When the initial uptake of dimethylbis(methylcyclopentadienyl)hafnium with no inhibitor on clean copper (111) versus OH-terminated amorphous TiO$_2$ (4.1 OH/nm²) (precursor at 10 Pa) is calculated with transition-state theory on optB88-vdW//r2SCAN+rVV10 (no better than guessing on published processes) (remark: r2SCAN+rVV10 missed its lab check on sticking probabilities; first steps on ideal surfaces, not a film's selectivity; one patch of a glass that a learned potential made; the limits are for a further step that takes 1 s or no time; this approach missed its lab check on selectivity; uptake on Cu(111) may be too high), the lower limit of log10 of the uptake rate on Cu(111) over that on TiO2 (150 °C) is -9.1, the lower limit of log10 of the uptake rate on Cu(111) over that on TiO2 (250 °C) is -8.2, the lower limit of log10 of the uptake rate on Cu(111) over that on TiO2 (350 °C) is -7.5, the upper limit of log10 of the uptake rate on Cu(111) over that on TiO2 (150 °C) is -5.6, the upper limit of log10 of the uptake rate on Cu(111) over that on TiO2 (250 °C) is -5.7 and the upper limit of log10 of the uptake rate on Cu(111) over that on TiO2 (350 °C) is -5.8.